Calculated properties

* LaZnAl2Ga (space group I4mm): GGA-PBEsol formation energy -0.50 eV/atom
* rock-salt SnS (space group Fm-3m): vdW-DF2 formation energy -0.59 eV/atom; vs measured: SnS (Pnma): formation enthalpy -100 kJ/mol (298 K)
* NdIrSb (space group I41md): GGA-PBEsol volume 23.4 Å³/atom
* KCN (space group R3m), at 20 GPa: TPSS hole mass (harmonic mean over directions) 2.725 m_e
* SmSnO (space group P4/nmm): HSE computed band gap 0.00 eV
* Sc₄ZrN₅ (space group I4/m), biaxially strained by -0.5% in the (100) plane: GGA-PBEsol density of states within about 0.2 eV of the Fermi level 0.140 states/eV per atom, energy relative to the unstrained cell 0.936 meV/atom, mean in-plane stress, positive in tension -2.672 GPa
* body-centered tetragonal In, uniaxial strain ε = +3% along [001]: PBEsol+D3 density of states within about 0.2 eV of the Fermi level 0.404 states/eV per atom, mean Fermi velocity 16.24 10⁵ m/s
* UFe₂In (space group Fm3̄m): GGA-PBEsol (remark: doubtful) volume 15.7 Å³/atom
* Cs₃O₄F (space group I4/mmm): GGA-PBEsol volume 23.4 Å³/atom
* Ga2PAs (space group P3m1): r²SCAN (remark: without LO-TO splitting) highest zone-center phonon frequency 374 cm-1
* ZrPt₆Ag (space group P4/mmm), biaxially strained by +2.4% in the (001) plane: HSE computed band gap 0.00 eV
* Pb₄SSeTe₂ (space group Imma), +4.5% shear deformation between [010] and [001]: HSE computed band gap 0.75 eV